First-principles data

* Al2SeS (space group P63mc): PBE+D3(BJ) enthalpy of formation -0.78 eV atom⁻¹
* ordered SnS₀.₅Se₀.₅, freestanding sheet, uniaxial strain of -1.2% parallel to the shortest primitive vector: HSE06@PBE ionisation energy 4.46 eV